- Ca2GeSe3 in Immm, electrons: HSE06+SOC thermoelectric power at 300 K and a carrier density of 1e+18 cm⁻³ -492 μV K⁻¹, thermoelectric power at 300 K and a carrier density of 1e+19 cm⁻³ -297 μV K⁻¹, thermoelectric power at 300 K and a carrier density of 1e+20 cm⁻³ -118 μV K⁻¹, thermoelectric power at 300 K and a carrier density of 1e+21 cm⁻³ -34 μV K⁻¹